Calculated properties

We ran mBEEF on a Ge atom occupying an Al lattice site in BeLa<sub>3</sub>AlS<sub>7</sub> (P6<sub>3</sub>) (1 in every 4 substituted) and found that its net spin magnetic moment per cell is 1.001 Bohr magnetons and its maximum site-projected spin moment is 0.245 Bohr magnetons.
We ran HSE06 on a (110) slab of HfTi<sub>4</sub>C<sub>5</sub> (I4/mmm) (slab thickness = 6.6 Å) (remark: doubtful: it includes the strain energy of another functional's geometry) and found that its surface formation energy is 1.77 J/m2.
We ran r2SCAN+D3(BJ) on Cl substituting for O (site 1 of 3) in Ba2CuSi2O7 (P-421m) (1 in 28) (remark: doubtful: it includes the strain energy of another functional's geometry) and found that its substitutional energy is 4.05 eV.
We ran BLYP on a (010) film of PtNi2 (about 11 Å thick) and found that its electronic DOS in a window of about ±0.2 eV centered on the Fermi energy is 1.468 states/eV per atom, its degree of spin polarisation around E<sub>F</sub> is -58.97 % and its maximum site-projected spin moment is 0.735 Bohr magnetons.
We ran HSE12s on the (10-10) surface of LaRu2NiGa4 (R-3m) (6.0 Å film) and found that its calculated energy band gap is 0.00 eV.
When a Sn atom occupying an Al lattice site in Ca<sub>2</sub>Ni<sub>3</sub>AlSi<sub>4</sub> (P-4m2) (1 in every 4 substituted) is calculated with r2SCAN, the substitutional energy is 1.07 eV.
We ran HSE06 on the neutral N self-interstitial in Y<sub>6</sub>ScGaN<sub>8</sub> (P2/m) (32-atom simulation cell) and found that its calculated maximum gap around the Fermi energy is 0.208 eV and its calculated energy gap between occupied and unoccupied states is 0.000 eV.
When the neutral Al self-interstitial in SrCaAl<sub>4</sub>O<sub>8</sub> (Imm2) (42-atom simulation cell) is calculated with PBEsol, the net spin magnetic moment per cell is 1 Bohr magnetons and the maximum site-projected spin moment is 0.072 Bohr magnetons.
When a neutral C interstitial in ZrCo4Pd (F-43m) (24-atom cell, from the pure elements) is calculated with MACE-MPA-0 (machine-learned potential), the ΔE<sub>f</sub> is 1.20 eV.
We ran HSE12 on a (110) slab of Fe<sub>2</sub>Co<sub>3</sub>Pt<sub>5</sub> (P4/mmm) (slab thickness = 7.6 Å) (remark: doubtful: it includes the strain energy of another functional's geometry) and found that its surface formation energy is 1.91 J/m2.
We ran r2SCAN+D3(BJ)-ATM on a neutral O vacancy (site 4 of 7) in ThTa<sub>2</sub>O<sub>7</sub> (P-1) (40-site supercell, all Δμ = 0 relative to the elemental phases) (remark: doubtful: it includes the strain energy of another functional's geometry) and found that its ΔE<sub>f</sub> is 6.22 eV.
We ran HSE06 on a (010) slab of In<sub>2</sub>AlSb<sub>3</sub> (Cmc2<sub>1</sub>) (slab thickness = 9.1 Å) (remark: doubtful) and found that its electronic DOS in a window of about ±0.2 eV centered on the Fermi energy is 0.344 states/eV per atom.